Task: estimate the GGA-PBEsol result for the Σ3 [1-10] (11-1)/(-1-15) asymmetrical tilt grain boundary in diamond-structure carbon (remark: from thin grains and few k-points, so it can be tenths of an eV off; the two grains' band edges are offset, which narrows the gap; a lower structure may exist; the boundary was relaxed in a higher electronic state).
Answer: highest filled level measured from the bulk valence band maximum 0.21 eV and lowest unoccupied level measured from the bulk CBM -2.87 eV

Task: estimate the GGA-PBEsol result for the (-211) twin boundary in monoclinic HfO2 (remark: from thin grains and few k-points, so it can be tenths of an eV off; the two grains' band edges are offset, which narrows the gap).
Answer: highest filled level measured from the bulk valence band maximum 0.17 eV and lowest unoccupied level measured from the bulk CBM 0.19 eV

Q: What does r²SCAN give for the (401) TB in β-Ga2O3 (remark: from thin grains and few k-points, so it can be tenths of an eV off; the two grains' band edges are offset, which narrows the gap)?
A: The highest filled level measured from the bulk valence band maximum is 0.21 eV and the lowest unoccupied level measured from the bulk CBM is -0.25 eV.

Task: estimate the r²SCAN result for the Σ3 (111)[1-10] symmetric tilt grain boundary in diamond-cubic Ge (remark: from thin grains and few k-points, so it can be tenths of an eV off).
Answer: highest filled level measured from the bulk valence band maximum 0.04 eV and lowest unoccupied level measured from the bulk CBM 0.02 eV